Crystal; Space group; System; Theory; Remark; Result
(21-30)-oriented CsHfReN4 surface; P63, #173; -; r2SCAN+rVV10; perhaps lowered by a distortion; surface energy 1.23 J m-2
(0001)-oriented NaPtIr2Te6 surface; P-31m, #162; slab: large; RPBE; relaxed again to a c axis 14% longer than its try's; "RPBE adsorption energy of OH 0.41 eV; RPBE adsorption energy of OOH 3.69 eV; DFT-RPBE adsorption energy of OH relative to that of OOH -3.29 eV"
Y2SiS; R-3m, #166; -; r2SCAN+rVV10; -; "crystallographic density D_x 4.27 g/cm^3; energy above the convex hull of competing phases 59 meV per atom; cohesive energy per atom 5.75 eV atom⁻¹; density of states at the Fermi level 0.21 per eV per atom"
Pd2TlH; I-4m2, #119; -; r2SCAN+rVV10; -; "crystallographic density D_x 12.57 g/cm^3; energy above the convex hull of competing phases 127 meV per atom; cohesive energy per atom 3.50 eV atom⁻¹; density of states at the Fermi level 0.33 per eV per atom"
Li4SrO; Pmmm, #47; -; r2SCAN; -; "crystallographic density D_x 1.78 g/cm^3; cohesive energy per atom 2.74 eV atom⁻¹; density of states at the Fermi level 0.334 per eV per atom"
Mg2Cu; I4/mcm; (211) surface, sites: 1; RPA, on RPBE's structures; -; RPA adsorption energy of H -0.34 eV
LiAlTi2O6; R3, #146; -; HSE06; -; calculated smallest direct gap 5.02 eV
(100)-oriented CuAl surface; Pmma, #51; -; r2SCAN; -; work function 4.53 eV